| Formula | Space group | Case | Functional | Result |
|---|---|---|---|---|
| MoCoNi2Si5 | I-4m2 | - | PET-OMat-S (machine-learned potential) | elastic constant C44 66.42 GPa; Poisson's ratio (Hill average) 0.345; longitudinal speed of sound in a polycrystal 6.577 km/s; transverse speed of sound in a polycrystal 3.202 km/s; elastic Debye temperature 449.0 K |
| (001)-oriented VW surface | Fd-3m | 12.2 Å film | DFT-r2SCAN | density of states within about 0.2 eV of the Fermi level 0.890 states/eV per atom; spin polarisation near the Fermi level 28.28 %; largest spin moment on one atom 2.177 μB |